Calculated properties

According to r2SCAN0, KGdSeS in P2/m has a theoretical band gap Eg of 3.5 eV.
At the BEEF-vdW level, Sr2Mn4Si3Ge in Amm2 (at 8 GPa) shows a theoretical band gap Eg of 0.0 eV.
At the HSE06 level, Ga6Cd4O12S in #217 shows a theoretical band gap Eg of 3.5 eV.
According to HSE06, Os3Pd4 in C2/m has a theoretical band gap Eg of 0.0 eV.
At the evGW0@r2SCAN level, tetragonal BiOBr in #129 (-1.5% equibiaxial strain in (001)) shows a theoretical band gap Eg of 3.7 eV. Measurements on unstrained BiOBr (P4/nmm) find a band gap of 2.75 eV.
At the r2SCAN level, Pd3Si4 in C2/m (+1% biaxial strain in the (100) plane) shows a theoretical band gap Eg of 0.0 eV.
According to DD-RSH-CAM, C6H2F4O2 in #14 (at p = 2 GPa) has a theoretical band gap Eg of 6.5 eV.
According to PBEsol+DMFT, Fe3Ni4Co in #139 (at the lattice parameters of CoPt4Fe3) has a theoretical band gap Eg of 0.0 eV.